First-principles data

We ran r2SCAN on an O atom (bonded to 2 In, 1 Ga and 1 Zn; 2.49 Å from the defect) at an O vacancy (charge +2; the missing O was bonded to 1 In, 1 Ga and 2 Zn; nearest metals Zn at 2.0 Å, Ga at 2.1 Å, In at 2.3 Å, Zn at 2.8 Å and Zn at 3.0 Å) in In-Ga-Zn oxide (amorphous, 5:1:6 metal atomic ratio) (remark: not checked against measurements; a learned potential made the glass; without the cell's charged background, about 0.2 eV higher per unit of positive charge; with the core hole its sign may differ) and found that its initial-state O 1s core-level shift (CLS) from the mean O binding energy in the defect-free film is 0.68 eV and its ΔE_B(O 1s, initial state) with respect to the same site in the defect-free cell is 0.62 eV.
We ran r2SCAN + transition-state theory with a kT/h prefactor on Si dangling bond back-bonded to two N and one O near the Si2N2O/Si(001) interface (3.4 Å into the amorphous Si2N2O from interface 2, total charge 0, reaction: Si-H + NH3 → Si-NH2 + H2) (remark: one path at one site in one model; the bonds that change differ from those named; not checked against measurements) and found that its log₁₀ of the forward reaction rate (s⁻¹) including zero-point energy at 125 °C is -14.7, its log₁₀ of the forward reaction rate (s⁻¹) including zero-point energy at 400 °C is -3.2, its log10 k_−1 (k_−1 in s⁻¹, reverse step, ZPE-corrected) at 125 °C is 1.1 and its log10 k_−1 (k_−1 in s⁻¹, reverse step, ZPE-corrected) at 400 °C is 6.2.
When Si-Si bond scission by HF2⁻(aq) at the SiH2-SiH2 unit of cyclo-SiH2(SiH2)4 (a molecular model of a-Si) (with 3 extra explicit water molecules and 1 M etchant, via an associative route) is calculated with ωB97M-V/SMD//B3LYP-D4 (remark: this method missed its lab check; no saddle was found, so a constrained structure stands in for it), the ΔG of TS3 vs. separated reactants (Si-F bond forming, 2 H transfers, 25 °C) is 78.3 kJ/mol.
When HCHO adsorbed on the α-cristobalite SiO2 (101) surface with 2.4 OSiMe3 nm⁻² and 2.4 OH nm⁻² (coverage 0.61 per nm², reacted: C2H5O (with CH3 from the surface, on Si)) is calculated with RPBE-D3//r2SCAN+rVV10 (remark: not checked against measurements; one of several forms of this termination; other products may be lower), the reactive adsorption energy relative to the gas-phase molecule (negative = exothermic) is -2.00 eV.
We ran r2SCAN+rVV10 on Hf(NMe2)4 adsorbed on bare β-Si3N4(0001) (coverage 0.67 per nm², intact) (remark: partly dissociated, with a bond stretched by over 18%; the surface is metastable, as it has a lower form) and found that its d_min(Hf_ads-N_surf) is 2.33 angstrom, its d_min(N_ads-Si_surf) is 1.79 angstrom, its largest Δr(Hf–N) upon adsorption is 0.446 angstrom, its largest Δr(C–N) upon adsorption is 0.048 angstrom and its largest Δr(C–H) upon adsorption is -0.021 angstrom.
When the ligand exchange reaction [Pd(H2O)4]²⁺ + C3H4N2 → [Pd(C3H4N2)(H2O)3]²⁺ + H2O in water (ligand, in any protonation state: imidazole) is calculated with ωB97M-V/SMD//B3LYP-D4 with 12 explicit outer waters plus a DLPNO-CCSD(T) correction found without them (remark: the same calculation in ωB97M-V/SMD missed its lab check; the method's mean absolute error on like measurements is 2.3 log units; a structure keeps a stray imaginary mode), the log10 K_assoc at T = 25 °C is 12.8.
When AsEt3 adsorbed on hydroxylated α-Al2O3(0001), with 15.3 bridging OH per nm² (intact molecule, surface coverage 0.73 nm^-2) is calculated with rev-vdW-DF2//r2SCAN+rVV10 (remark: not checked against measurements), the binding energy to the surface (negative if bound) is -0.64 eV.
We ran PBEsol on rescaled r2SCAN geometries on the P-S pair (P on Cu's site and S on Cu's site) in copper (Cu) (Fm-3m) (supercell size: 108 sites) (remark: not checked against measurements; the two sharing one site, which wasn't tried, may be lower; only an order of magnitude, with no vibrational entropy) and found that its base-10 logarithm of the mass-action constant for pair formation at 100 °C (dilute solution, concentrations per host atom) is 2.4 and its base-10 logarithm of the mass-action constant for pair formation at 400 °C (dilute solution, concentrations per host atom) is 1.9.
When the reaction CH3OH* → CH2OH* + H* on Si-terminated hexagonal MoSi2(10-11) is calculated with harmonic transition-state theory on r2SCAN+rVV10//rev-vdW-DF2 (remark: the same calculation in rev-vdW-DF2 missed its lab check on barriers), the log10(k_f/s⁻¹) at 200 °C is -1.6, the log10(k_f/s⁻¹) at 300 °C is 0.7, the log10(k_f/s⁻¹) at 400 °C is 2.4 and the log10 of the reactive uptake coefficient per gas-surface collision at T = 300 °C is -9.8.
When the reaction Rh(acac)(cod)* → Rh(cod)* + acac* on Rh(111) precovered with 3.8 NH per nm² (1.57 nm² cell, acac: acetylacetonate, cod: 1,5-cyclooctadiene) is calculated with RPBE//rev-vdW-DF2 (remark: DFT didn't follow the whole path; the clean surface's value is doubtful), the TS energy shift, covered minus clean surface, gas-referenced is 1.16 eV.
We ran harmonic transition-state theory on r2SCAN+rVV10//rev-vdW-DF2 on the reaction SiIOH* → SiOH* + I* on Si-terminated tetragonal WSi2(112) (remark: the same calculation in rev-vdW-DF2 missed its lab check on barriers) and found that its log10(k_f/s⁻¹) at 200 °C is 11.2, its log10(k_f/s⁻¹) at 300 °C is 11.4 and its log10(k_f/s⁻¹) at 400 °C is 11.6.
We ran rev-vdW-DF2 on the reaction CoO(CH2CHCH2)* → Co(CH2CHCH2)* + O* on Co(0001) (remark: this method puts whole depositions too far uphill) and found that its ΔE of reaction with adsorbates at infinite separation is 0.21 eV.
When an O atom (bonded to 1 Ga and 2 Zn; 2.03 Å from the defect) at an O vacancy (charge +2; the missing O was bonded to 1 Ga and 3 Zn; nearest metals Zn at 2.2 Å, Zn at 2.4 Å, Ga at 2.4 Å, Zn at 2.6 Å and Ga at 3.1 Å) in In-Ga-Zn oxide (amorphous, 1:1:4 metal atomic ratio) is calculated with LAK on r2SCAN geometries (remark: such values missed their lab check; a learned potential made the glass), the oxygen-17 quadrupolar coupling C_Q is 4.00 MHz.
When the Langmuir–Hinshelwood step HCOOH* + O* → HCOO* + OH* on the (0001) surface of Ru precovered with 11.8 O per nm² (1.02 nm² of surface per periodic cell) is calculated with rev-vdW-DF2, the r(O···H) of the scissile bond in the transition structure is 1.32 angstrom, the H···O distance in the TS geometry (bond making) is 1.13 angstrom, the transition-state imaginary-mode wavenumber with immobile slab atoms, sign dropped is 354 cm⁻¹, the net adsorbate charge at the transition state from Bader analysis is -0.84 e and the change in forward activation energy on including zero-point energy is -0.12 eV.
When the mean line of the regular O atoms inside the amorphous HfO2 in a stack of amorphous HfO2 on monolayer WS2 is calculated with PBEsol on HSE06+D3(BJ) geometries (remark: one small model of the interface), the atom-to-atom standard deviation σ of the O 1s chemical shift (initial state) is 0.26 eV.
When Sc-doped wurtzite AlN with Sc on 50% of cation sites, confined to alternate (0001) planes (no applied stress or strain, modeled with an Al24Sc24N48 cell) is calculated with HSE06 on r2SCAN+rVV10 geometries (remark: this method missed its lab check), the theoretical E_g (counting any defect levels) is 4.51 eV.
When the O-site N dopant in amorphous InGaZnO (In/Ga/Zn = 3/1/2) (host O site with Zn/In/Zn/In neighbours originally at 1.93/2.17/2.22/2.26 Å) is calculated with HSE06 (remark: a learned potential made the glass; not checked against measurements, and a related check on crystals missed; a single hole may be bound too weakly; one site in one model), the (+/0) donor level below the conduction band is 0.48 eV, the (0/-) acceptor level below the conduction band is 0.39 eV, the (+/0) donor level above the valence band is 1.53 eV and the (0/-) acceptor level above the valence band is 1.62 eV.
We ran r2SCAN+rVV10 with HSE06 band edges on B on In's site in zinc-blende InP (F-43m) (in the growth that favours it most, with chemical potentials relative to the elements of -0.28 eV for B and 0 eV for In) (remark: not checked against measurements) and found that its formation energy in the 0 charge state with the Fermi level at the valence band maximum is 2.04 eV, its formation energy in the -1 charge state with the Fermi level at the valence band maximum is 3.92 eV and its E_form (E_F at midgap) is 2.04 eV.
We ran HSE06 on r2SCAN geometries on an In atom (bonded to 6 O; 3.53 Å from the defect) at interstitial H (charge -1; as H on metal; nearest metals Ga at 1.6 Å, Ga at 2.2 Å, In at 2.2 Å, Ga at 2.8 Å and Zn at 3.0 Å) in a-InGaZnO4 obtained at a quenching rate of 270 K ps⁻¹ (remark: such values missed their lab check, which had only other elements; a learned potential made the glass; usually not the lowest form at this charge) and found that its QCC C_Q for In-115 is 241 MHz.
We ran HSE06 (relaxed in HSE06) on the O-site F dopant in amorphous InGaZnO (In/Ga/Zn = 2/1/3) (on the O site with neighbors In (2.10 Å), In (2.10 Å), Zn (2.17 Å) and In (2.26 Å) in the pristine host) (remark: a learned potential made the glass; not checked against measurements; one site in one model) and found that its (+/-) transition level below the conduction band is -1.28 eV.
We ran HSE06 on r2SCAN geometries on a Zn atom (bonded to 4 O; 3.84 Å from the defect) at an O vacancy holding one H (charge -1; as H on metal; the missing O was bonded to 2 Ga and 2 Zn; nearest metals Ga at 1.5 Å, Ga at 1.6 Å, Zn at 1.9 Å, Zn at 2.4 Å and Zn at 2.9 Å) in amorphous gallium-zinc oxide (1:1 Ga:Zn) (remark: such values missed their lab check; a learned potential made the glass; metals trap two of the electrons, and in HSE06 such forms are almost never as stable as charge +1) and found that its nuclear quadrupole coupling constant C_Q of ⁶⁷Zn is -22.7 MHz.
We ran ωB97M-V//PBE0-D3(BJ) on the gas-phase reaction Ga(NMe2)(OH)2 → Ga(OH)2 + NMe2 (remark: not checked against measurements) and found that its BDE at 298 K is 300.4 kJ/mol, its reaction free energy at 298 K and 1 bar is 248 kJ/mol, its reaction free energy at 500 K and 1 bar is 211 kJ/mol and its reaction free energy at 700 K and 1 bar is 176 kJ/mol.
When a surface Ni atom (bonded to 5 Si, and to N of the adsorbate; 1.7 Å below the adsorbate-free surface's top heavy atom) beside reacted NO (split into N (on Ni and Si) and O (on Si)) on clean NiSi(010) slab (Miller indices referred to the Pnma cell with b shortest) (surface coverage 0.89 nm⁻²) is calculated with r2SCAN ΔSCF on r2SCAN+rVV10 geometries (remark: its lab check passed, but had no case like this; the thin slab distorts; the surface is metastable, as it has a lower form; other products may be lower), the Ni 2p3/2 CLS relative to the substrate component is -0.50 eV, the Ni 2p3/2 core-level shift excluding final-state screening, relative to the same line of the substrate is -0.46 eV and the ΔBE_final(Ni 2p3/2) vs. substrate peak is -0.04 eV.
When the S–vacancy complex (S_O–V_O) in beta-gallium sesquioxide (charge +2, on the O site with 4 Ga at 1.87 to 2.07 Å and the O site with 3 Ga at 1.84 to 1.94 Å, atom: S with 4 Ga at 2.23 to 2.85 Å and 4 O at 2.81 to 2.85 Å, part of the defect) is calculated with HSE06 ΔSCF on r2SCAN geometries (remark: such values missed their lab check, which had only other elements), the S 2p core-level binding energy shift relative to substitutional S on the O site in charge state 0 is 0.95 eV.